r2SCAN meta-GGA predicts that CdZnSb2 (P21/c) (temperature: 300) has a lattice contribution to the c-axis thermal conductivity at 300 K from Boltzmann transport theory at the r2SCAN level of 1.23 W m⁻¹ K⁻¹.